Computed values

* Zr in place of one Si atom in the top plane of the Si-terminated MnP-type RhSi(011) surface, axes b < a < c: rev-vdW-DF2 height h of Zr above the top atoms of the bare surface 0.59 Å, off-site displacement of Zr 0.60 Å, shortest d(Zr–Rh) 2.60 Å, shortest d(Zr–Si) 2.85 Å, AIM atomic charge q_Zr 1.35 e, maximum atomic displacement d$_{max}$ in the host 0.17 Å